Computed values

Calculations on the (201) surface of HfNb8WC8H2 [Cm] with r²SCAN yield a surface energy of 1.76 J/m2.
Calculations on the (110) surface of Sr3CuNb2O9 [C2/m] with r2SCAN+U+rVV10 yield a surface energy of 1.31 J/m2.
Calculations on the (100) surface of orthorhombic Ga5AlSb5As [Pmm2, No. 25] with r2SCAN+rVV10 yield a surface energy of 0.71 J/m2.
Calculations on the (010) surface of orthorhombic Sr2ZnHfO5 [Ima2, No. 46] with r²SCAN yield a surface energy of 1.15 J/m2.
With r²SCAN, we obtain for the (01-15) surface of rhombohedral ordered Hf0.2Ti0.8N [R-3m, No. 166] a surface energy of 1.90 J/m2.
With r²SCAN, we obtain for the (11-20) surface of hexagonal InAs3O9 [P-6c2, No. 188] a surface energy of 0.88 J/m2.
With r²SCAN, we obtain for the (21-30) surface of hexagonal Ti3TaO3N [P-62m, No. 189] (remark: perhaps lowered by a distortion) a surface energy of 1.97 J/m2.
Calculations on the (11-2) surface of monoclinic NaLa2SbO6 [P21/c, No. 14] with r²SCAN yield a surface energy of 1.12 J/m2.
Calculations on the (010) surface of ZnTiN2 [Pm] with r2SCAN+rVV10 (remark: may be polar) yield a surface energy of 2.15 J/m2.
Calculations on the (210) surface of cubic Ti16Ru15Sb [Fm-3m, No. 225] with GGA-PBEsol yield a surface energy of 2.80 J/m2.
Calculations on the (103) surface of La3CSb [Pnma] with r²SCAN yield a surface energy of 0.78 J/m2.
With r2SCAN+rVV10, we obtain for the (0001) surface of trigonal Ca7Cd2Se3S6 [P-3m1, No. 164] (remark: may be polar) a surface energy of 1.86 J/m2.
With r2SCAN+rVV10, we obtain for the (0001) surface of rhombohedral Sc14Sn3N13 [R-3m, No. 166] a surface energy of 0.73 J/m2.
With r2SCAN+rVV10, we obtain for the (205) surface of Na3CuSc2In2S8 [P2/m] a surface energy of 0.53 J/m2.
With r²SCAN, we obtain for the (121) surface of Li3FeN2 [Ibam] a surface energy of 0.94 J/m2.
Calculations on the (201) surface of orthorhombic TaNbO5 [Pnma, No. 62] with r²SCAN (remark: may be polar) yield a surface energy of 1.33 J/m2.